Calculated properties

Zr3CN (R3c), O substituting for C, 1 in 6 / r²SCAN+D3(BJ)-ATM / N(E) within ~0.4 eV of E_F: 0.541 states/eV per atom
Ni2 Ru1 Si6 (P-3m1), Fe dopant on a Ni site (Fe_Ni), 12.5% Fe / DFT-PBEsol / N(E) within ~0.4 eV of E_F: 0.297 states/eV per atom
Nb1 S4 W1 (P-6m2), vanadium dopant on a Nb site, 1 in 4 / vdW-DF-cx / N(E) within ~0.4 eV of E_F: 0.373 states/eV per atom / highest spin moment of any atom: 0.001 μB
GeSi3 (R-3) / TPSS / N(E) within ~0.4 eV of E_F: 0.116 states/eV per atom
NiSe2 (nickel diselenide) (Pa-3), P dopant on a Se site (P_Se), 1 in 16 / DFT-PBE / N(E) within ~0.4 eV of E_F: 0.600 states/eV per atom
Al16 Ir7 Ti6 (Fm-3m) / DFT-r2SCAN (remark: doubtful) / N(E) within ~0.4 eV of E_F: 0.427 states/eV per atom
Ca2N (R-3m), C substituting for N, 25% C / optB88-vdW / N(E) within ~0.4 eV of E_F: 0.420 states/eV per atom
Ge1 Si7 (R3), neutral Si on the Ge site (Si_Ge), 32-atom cell / r²SCAN+rVV10 / N(E) within ~0.4 eV of E_F: 0.084 states/eV per atom